fluorinated α-Al2O3(0001), with 10.2 F per nm², ligand transfer F* + SiCl4 → Cl* + SiFCl3, which hands Cl to a top Al atom (originally bonded to 2 O and 2 F; already with 1 Cl in place of as many F), 1.37 nm² cell; ωB97M-V//r²SCAN+rVV10 (remark: r2SCAN+rVV10 missed its lab check on barriers; a lower path may exist; other bonds change too; the product has a lower form; the starting surface has a lower form); overall barrier (largest rise from any state to a later one, desorption included) 2.48 eV
h-BN (space group P63/mmc), C on B's site next to a vacancy of B, at the measured lattice, charge -1, Cs symmetry, atom: the defect's C, with 3 N as neighbours; r2SCAN; single-atom (Einstein) wavenumber (stiffest axis, with all other atoms held) 1329 cm-1; single-atom (Einstein) wavenumber (middle axis, with all other atoms held) 1042 cm-1; single-atom (Einstein) wavenumber (softest axis, with all other atoms held) 682 cm-1